Task: estimate the PBEsol ΔSCF on r²SCAN+rVV10 geometries result for a C atom (bonded to 2 H, and to O and 2 Hf of the surface) of intact adsorbed CH2 on amorphous HfO2 with a surface OH density of 6.7 nm⁻² (coverage 0.84 per nm²) (remark: not checked against measurements; one small patch, and a learned potential made the glass; at best metastable, as a reacted form is lower; a bond of the surface opens).
Answer: C 1s binding energy shift relative to C bonded to 4 H in gas-phase CH4 -1.83 eV

Q: What does transition-state theory on r²SCAN+rVV10 give for the reaction O-H* + O-GaCl2* → (O)2GaCl* + HCl (later ligand exchange; following O-H* + GaCl3 → O-GaCl2* + HCl; the grafted Ga is bonded to one O and one OH of the surface) on amorphous SiO2 surface with 4.1 OH groups per square nanometer (1.45 nm² cell) (remark: this method missed its lab check on barriers; one patch of a glass that a learned potential made; the products lie above the transition state)?
A: The log₁₀(k/s⁻¹) for barrier crossing at 100 °C is -5.1, the log₁₀(k/s⁻¹) for barrier crossing at 200 °C is -1.2, the log₁₀(k/s⁻¹) for barrier crossing at 300 °C is 1.3 and the log₁₀(k/s⁻¹) for barrier crossing at 400 °C is 3.1.

Q: What does PBEsol + non-self-consistent spin-orbit coupling on rescaled r²SCAN geometries give for a free-standing 0.43 nm diameter [100] nanowire of TaN [Fm-3m] (6 atoms per repeat, as Ta3N3, 300 K, current along the wire) (remark: not checked against measurements)?
A: The conductance in the ballistic limit is 2.44 G₀, the G_ballistic/A is 1.32 ×10¹⁵ S/m², the ratio of ballistic conductance per cross-sectional area to that of the bulk is 0.932 and the fraction of bulk conductivity at the same constant scattering time is 0.534.

Q: What does rev-vdW-DF2 give for an adlayer of iPr-amd on Al-terminated Ni2Al3(10-11) (1.93 nm² cell, iPr-amd: N,N'-diisopropylacetamidinate) (remark: a forced packing, past saturation)?
A: The work function Φ at 2.6 nm⁻² is 2.96 eV and the mean atoms-in-molecules (Bader) net charge per adsorbate at 2.6 per square nanometre is -1.25 e.

Q: What does LAK on r²SCAN geometries give for a Ga atom (bonded to 4 O; 3.34 Å from the defect) at interstitial H (charge +1; as a hydroxyl; nearest metals In at 2.5 Å, In at 2.5 Å, In at 2.6 Å, In at 3.1 Å and Ga at 3.3 Å) in amorphous In-Ga-Zn oxide (In:Ga:Zn = 3:2:1) (remark: such values missed their lab check; a learned potential made the glass)?
A: The C_Q(⁷¹Ga) is 21.3 MHz.

Q: What does DFT-r2SCAN give for a Zn atom (with a share of the trapped electrons; neighbours O at 2.04, 2.07 and 2.11 Å; nearest metal Zn at 2.67 Å; 1.57 Å from the defect) at an O vacancy with one H 3.4 Å away (charge -1; as H on metal; the missing O was bonded to 1 Ga and 2 Zn; the metals nearest to the vacant site are Zn at 1.6 Å, Zn at 1.7 Å, Zn at 2.1 Å, Zn at 2.2 Å and Zn at 3.3 Å) in amorphous multicomponent oxide with In, Ga and Zn cations in a mole ratio of 1:1:4 (remark: a learned potential made the glass; it may ionize in a larger cell; metals trap two of the electrons, and in HSE06 such forms are almost never as stable as charge +1; includes a lasting rearrangement of the glass)?
A: The s-electron gain inside the atomic sphere vs. the same atom with no defect is 0.07.

Q: What does rev-vdW-DF2 give for Ir(100) with an adlayer of N atoms (1.19 nm² cell)?
A: The work function Φ at 0.8 nm⁻² is 5.82 eV, the mean atoms-in-molecules (Bader) net charge per adsorbate at 0.8 per square nanometre is -0.81 e, the work function Φ at 5.0 nm⁻² is 5.79 eV, the mean atoms-in-molecules (Bader) net charge per adsorbate at 5.0 per square nanometre is -0.76 e, the work function Φ at 6.7 nm⁻² is 5.80 eV and the mean atoms-in-molecules (Bader) net charge per adsorbate at 6.7 per square nanometre is -0.76 e.

Q: What does rev-vdW-DF2 give for the splitting of surface-bound Si2H6 into 2 surface-bound SiH3 fragments on molybdenum(321) with a pre-existing fluorine coverage of 10.8 atoms per nm² (1.11 nm² cell) (remark: not checked against measurements; an adsorbate has partly split; an adsorbed state may be short-lived; it may split as it lands; the layer rearranges into a higher form than its reference, and a lower one may exist)?
A: The ΔE of reaction with adsorbates at infinite separation is -0.37 eV.

Task: estimate the r²SCAN ΔSCF on r²SCAN+rVV10 geometries result for an N atom (in C8H25HfN4; bonded to 2 C and Hf; one of 3 alike) of reacted Hf(NMe2)4 (split into C6H18HfN3 (on O) and C2H7N (with H from the slab, with no bond to the surface)) on AlN(10-10), with one OH on each top Al and one H on each top N (coverage 1.08 per nm²) (remark: its lab check passed, but had no case like this; the surface is metastable, as it has a lower form; other products may be lower).
Answer: BE(N 1s) relative to E_vac of the surface prior to adsorption (single-line experimental calibration) 401.66 eV, N 1s relative binding energy (substrate line set to zero) -0.13 eV, ΔBE_initial(N 1s) vs. substrate peak -0.74 eV and final-state relaxation term in BE(N 1s) − BE(substrate N 1s) 0.61 eV

Task: estimate the DFT-PBEsol result for BaF2 [Fm-3m] (fluorite-type structure, in shear on (001) along [110], other stresses relaxed).
Answer: τ_true at shear strain γ = 21% 4.54 GPa

Task: estimate the DFT-r2SCAN result for an In atom (bonded to 6 O; to 5 O without the defect; 3.36 Å from the defect) at an O vacancy with one H 3.7 Å away (charge -1; as H on metal; the missing O was bonded to 1 In and 2 Zn; the metals nearest to the vacant site are Zn at 1.7 Å, In at 1.8 Å, Zn at 1.8 Å, Zn at 3.0 Å and In at 3.4 Å) in amorphous In-Zn-O with In:Zn = 2:1 (remark: not checked against measurements; a learned potential made the glass; it may ionize in a larger cell; metals trap two of the electrons, and in HSE06 such forms are almost never as stable as charge +1; without the cell's charged background, about 0.2 eV higher per unit of positive charge; with the core hole its sign may differ).
Answer: In 1s XPS binding energy shift (initial-state approximation) referenced to the mean of all In sites in the defect-free film 0.10 eV and initial-state In 1s core-level binding energy shift relative to the same atom in the defect-free structure -0.32 eV

Task: estimate the r²SCAN+rVV10 result for a 3-atom Mo cluster on TiN(111) capped by 1 ML NH occupying the N sites of the following layer (lowest flat-lying form) (remark: an idealized termination).
Answer: net spin magnetisation of the cluster by Hirshfeld partitioning 1.5 Bohr magnetons